Simulation summary

PET-OMat-S (machine-learned potential) run on Fe3CoPt4Ni4 in Pmm2, +2% uniaxial strain along [100], other dimensions held finished: energy relative to the unstrained cell = 3.773 meV/atom, uniaxial stress, positive in tension = 4.779 GPa
DFT-PBE run on HfTe2, two-dimensional (2D) nanosheet, biaxial strain ε_∥ = +2% (remark: without LO-TO splitting) finished: highest zone-center phonon frequency = 170 cm⁻¹
PET-OMat-S (machine-learned potential) run on PbSi5 in P-1 finished: bulk modulus = 68 GPa
DFT (LDA) run on tetragonal Ru2Co2Cu3Al7 in P4mm, at a pressure of 12 GPa (remark: doubtful) finished: largest spin moment on one atom = 0.000 μB
DFT-PBE run on orthorhombic Zr3GeO8 in Immm, uniaxial strain ε = +2% along [010] finished: energy relative to the unstrained cell = 4.910 meV/atom, uniaxial stress, positive in tension = 6.642 GPa
DFT-PBEsol run on ZrSSe, sheet (remark: doubtful) finished: hole mass (harmonic mean over directions) = 1.605 m_e
DFT-r2SCAN run on trigonal MoRu2Ir2Al4 in P3m1, uniaxial strain ε = +1.5% along [0001] finished: calculated band gap = 0.00 eV
DFT-PBE run on B6P in R-3m, at 6 GPa (remark: without LO-TO splitting) finished: highest zone-center phonon frequency = 1077 cm⁻¹